amorphous indium zinc oxide with an atomic In:Zn ratio of 2:1, O atom (bonded to 3 In and 1 Zn; 3.71 Å from the defect) at interstitial H (charge +1; as a hydroxyl; nearest metals Zn at 2.3 Å, Zn at 2.4 Å, In at 2.7 Å, Zn at 2.9 Å and In at 2.9 Å)
functional: r²SCAN
remark: such values missed their lab check; a learned potential made the glass
C_Q(¹⁷O): 3.52 MHz
EFG asymmetry parameter η: 0.28

an α-In2Se3-type monolayer of GaInS2Se (S-Ga-Se-In-S from the bottom), the polar form is the one with its fourfold metal below, uniform polarization reversal at fixed lattice, at the transition state
functional: r²SCAN+rVV10
remark: not checked against measurements
r(In–Se) at the 4-coordinate In site: 2.51 angstrom

Sb on Si's site near the interface of pseudomorphic Si0.75Ge0.25 on Si(001), 2.0 Å into the Si from interface 1, at a site bonded to 4 Si
functional: r²SCAN
remark: one site in one model; shallow levels aren't counted
charge state stable throughout the band gap of Si0.75Ge0.25: 1 e

an isolated pair of neutral Re and Ir atoms, lowest electronic state found, the interaction energy over the bare nuclei's repulsion
functional: scalar-relativistic r²SCAN
remark: not checked against measurements
Coulomb screening factor for atoms 1 Å apart: 0.00352

alpha-Al2O3 (R-3c), Ge on Al's site next to Mg on Al's site, charge -1, spin 1/2, about C3 symmetry, nucleus: Ge with 6 O at 2.02 to 2.04 Å, part of the defect and with the most spin
functional: HSE06
remark: this charge is never the stable one
⁷³Ge quadrupolar coupling constant: 6.25 MHz
EFG asymmetry parameter η: 0.00
Voronoi atomic spin population ρ: 0.404 electrons
net s-electron spin within the atom's projector augmented-wave sphere: 0.420 electrons
PAW-sphere p spin population of the atom: 0.015 electrons
d-projected spin magnetization within the atom's PAW sphere: -0.002 electrons

clean Ir(111), N atom (bonded to 2 C and Ta, and to Ir of the surface; one of 2 alike) of intact adsorbed Ta(NtBu)(NEt2)3, adsorption density 0.63 nm⁻²
functional: PBEsol ΔSCF on r²SCAN+rVV10 geometries
remark: not checked against measurements
core-level N 1s binding-energy shift (relative to N bonded to 2 C and Ta in gaseous Ta(NtBu)(NEt2)3, after adding the adsorbate-free surface's work function): 0.87 eV

ordered Sc0.125Al0.875N (Cm, no. 8), Na dopant on a Sc site, ordered phase of the alloy
functional: DD-RSH-CAM
shortest Na–N bond length, q = +1: 2.18 angstrom
displacement of Na from the lattice site in charge state +1: 0.06 angstrom
shortest Na–N bond length, q = 0: 2.14 angstrom
displacement of Na from the lattice site in charge state 0: 0.07 angstrom

aqueous cleavage of the Si-O bond of Si(OSiH3)3-OH (a cluster model of SiO2) by water (helped by acetic acid), 3 additional explicit H₂O, etchant at 1 mol L⁻¹, alternative pathway (associative) rather than the lowest found
functional: LC-ωPBE-D3(BJ)/SMD//B3LYP-D4
remark: this method missed its lab check
overall free-energy barrier ΔG‡ (25 °C, largest climb from the reactants or any earlier minimum): 69.4 kJ mol⁻¹

amorphous In-Ga oxide (In:Ga = 1:1), O atom (bonded to 1 In and 2 Ga; 3.63 Å from the defect) at interstitial H (charge -1; as H on metal; nearest metals Ga at 1.5 Å, Ga at 1.7 Å, Ga at 2.9 Å, In at 3.0 Å and In at 3.3 Å)
functional: r²SCAN
remark: such values missed their lab check; a learned potential made the glass; usually not the lowest form at this charge
C_Q(¹⁷O): 4.22 MHz
EFG asymmetry parameter η: 0.48

ferroelectric orthorhombic (Pca2_1) Hf0.5Zr0.5O2(111) sandwiched between short-circuited Rh(111) electrodes, 6 cation planes thick, ordered alloy, fcc Rh strained to fit the film, abrupt single-domain model, polarization counted from cubic fluorite, with 1/2 F added for each outermost cation at its top interface, at the bottom electrode
functional: LDA on r²SCAN+rVV10 geometries
remark: the same calculation in r2SCAN+rVV10 missed its lab check; rough, as the potential in the film isn't linear; includes any change in the interface's bonding
change in electron barrier height on polarisation reversal (pointing away from the electrode minus towards it): 0.04 eV

an O vacancy near the interface of nitrided SiO2 on the polar faces of 4H-SiC, 2.3 Å into the amorphous SiO2 from interface 1, the Si face, (0001), of 4H-SiC against nitrided SiO2, total charge 0, reaction: among the atoms of Si-Si + HF, a step that breaks Si-Si and F-H and forms Si-H, Si-H and Si-F
functional: HISS
remark: one path at one site in one model; not checked against measurements
energy of the reaction-path starting point relative to the neutral site and HF at infinite separation: 0.21 eV
energy of the reaction-path end point relative to the neutral site and HF at infinite separation: 0.25 eV

Si (Fd-3m, no. 227), silver interstitial at the Lomer edge dislocation, Burgers vector 1/2⟨110⟩, line along ⟨110⟩, glide plane (001), core structure: 5/7 ring, one defect per 15.4 Å of line
functional: r²SCAN
remark: not checked against measurements; the crystal between the cell's cores is strongly sheared
charge transition level ε(+1/0) at the dislocation core, relative to the bulk VBM: 0.47 eV

Hf replacing Ga near the interface of an amorphous HfO2 layer on amorphous InGaZnO4, site in the amorphous InGaZnO4 film, 3.3 Å off interface 1, CN = 4 (O)
functional: TASK
remark: one site in one model; shallow levels aren't counted
thermodynamically stable charge state for all Fermi levels in the gap of amorphous InGaZnO4: 1 e

AlN, complex of a B dopant on an Al site and a vacant Al site, charge -1, spin 1, about C1 symmetry, nucleus: B with 4 N at 1.59 to 1.66 Å, part of the defect, 1.59 Å from the atom with the most spin
functional: HSE06
remark: in a test radical the isotropic part was over 25% off the all-electron value
smallest-magnitude ¹¹B A-tensor principal component: -9.16 MHz
¹¹B principal hyperfine component A2 (intermediate in magnitude): -12.7 MHz
largest-magnitude principal value of the ¹¹B hyperfine tensor: -13.6 MHz
core-polarization contribution to the ¹¹B isotropic hyperfine coupling constant: 1.08 MHz

perovskite (SrZrO3)_8 cell with 1 H inserted interstitially and Sc occupying 1 of the Zr positions, minimum-energy configuration among those sampled, fully optimized, P1 symmetry, a ≤ b ≤ c in pseudocubic notation
functional: LDA
remark: not checked against measurements; includes local shifts around the defects
average polar shift of Zr in the a direction: 0.009 angstrom
mean polar off-centring of zirconium along the b axis: 0.004 angstrom
avg. Zr polar shift ∥ c: 0.016 angstrom

baddeleyite (ZrO2), complex of a N dopant on an O site and a Si dopant on a Zr site, ground-state structure at each charge state q
functional: r²SCAN
remark: its two charges lie on unlike sites or axes; not checked against measurements
(+2/−1) CTL above the VBM: 1.49 eV
pressure coefficient of ε(+2/-1) − EV: 9 meV/GPa
pressure coefficient of the energy separation from the (+2/-1) level up to the CBM: -8 meV/GPa

alpha-quartz SiO2 (P3221), N on O's site next to S on O's site, charge 0, spin 1/2, about C1 symmetry, nucleus: Si with 3 O at 1.60 to 1.61 Å and 1 S at 2.09 Å, 4.33 Å from the atom with the most spin
functional: PBEsol on HSE06 geometries
Voronoi atomic spin population ρ: 0.015 electrons

dissociation of adsorbed TaI5 into adsorbed TaI4 and adsorbed I on the Al-terminated (110) surface of Al3Ta precovered with 5.7 I per nm², 1.4 nm² of surface per periodic cell
functional: harmonic transition-state theory on r²SCAN+rVV10//rev-vdW-DF2
remark: the same calculation in rev-vdW-DF2 missed its lab check on clean surfaces' barriers; the layer rearranges into a higher form than its reference, and a lower one may exist; any barrier to entering the layer is left out; no saddle was found on the path; may be too fast, as any rise to the separated fragments isn't counted
log10 of the reactive uptake coefficient at 300 °C, excluding site blocking by the layer: -3.4

reaction Mo(NH3)Cp2* → MoCp2* + NH3* on Mo/N-terminated β-Mo2N(001)
functional: optB88-vdW//rev-vdW-DF2
remark: the same calculation in rev-vdW-DF2 missed its lab check; an adsorbate's ring lies on the surface, and has nearly left its metal; the barrier may be far too high, as the path may not begin at the reactant's lowest pose
intrinsic activation energy of the surface step, from the adsorbed reactant: 0.47 eV

substrate-free Hf0.5Zr0.5O2 film 6 cation layers thick, cut parallel to the (001) plane of the monoclinic P21/c crystal, Hf and Zr in alternate planes, 2×1 cell, bare, doped with 1 Ta for Hf and 1 N for O per 53 Å² cell, dopants in the middle layers
functional: LDA on r²SCAN+rVV10 geometries
remark: not checked against measurements
doping energy with monoclinic TaON as Ta reservoir and monoclinic HfO2 as product phase: 0.544 eV per Ta

amorphous indium zinc oxide with an atomic In:Zn ratio of 1:2, H atom (of a hydroxyl; nearest O at 0.973 and 1.93 Å; its O has In at 2.22 Å (which has 6 O), In at 2.26 Å (6 O), Zn at 2.29 Å (5 O)) at interstitial H (charge +1; as a hydroxyl; nearest metals Zn at 2.3 Å, Zn at 2.5 Å, In at 2.7 Å, In at 2.7 Å and In at 2.7 Å)
functional: HSE06 on r²SCAN geometries
remark: such values missed their lab check, which had only other elements; a learned potential made the glass
C_Q (e²qQ/h) of ²H: 0.272 MHz
EFG asymmetry parameter η: 0.06

P dopant on the N sublattice at the (21-30)-plane 180° domain wall in wurtzite GaN, IDB* model, kink interval 2½ cells, step mechanism: kink motion, charge: 0, wall area per defect: 87 Å²
functional: PBEsol on r²SCAN+rVV10 geometries
remark: not checked against measurements
binding energy between defect and domain wall, Eb > 0 for attraction: 0.029 eV
absolute domain-to-domain energy difference of the defect: 0.000 eV

O(2×1)/Mo(110) with threefold-hollow adsorption at θ_O = 0.5, C atom (in C12H10Co2O6; bonded to H, C and 2 Co) of reacted dicobalt hexacarbonyl tert-butylacetylene (rearranged), adsorption density 0.55 nm⁻²
functional: r²SCAN+rVV10
remark: other products may be lower
C–H bond length: 1.08 angstrom
C–C bond length: 1.43 angstrom
shortest C-Co bond distance: 1.93 angstrom
max. C-Co bond distance: 1.98 angstrom
height relative to the topmost heavy atom of the surface before adsorption: 3.3 angstrom

amorphous indium gallium oxide with an atomic In:Ga ratio of 3:1, In atom (neighbours O at 2.09, 2.18, 2.21, 2.34 and 2.43 Å; H at 1.74 Å; nearest metal Ga at 3.11 Å; 1.74 Å from the defect) at interstitial H (charge -1; as H on metal; nearest metals In at 1.7 Å, In at 2.1 Å, In at 2.9 Å, Ga at 3.0 Å and In at 3.6 Å)
functional: r²SCAN ΔSCF
remark: not checked against measurements; a learned potential made the glass; usually not the lowest form at this charge; includes a lasting rearrangement of the glass; without the cell's charged background, about 0.2 eV higher per unit of positive charge
ΔEB(In 3d) with respect to the pristine-film In average: -0.10 eV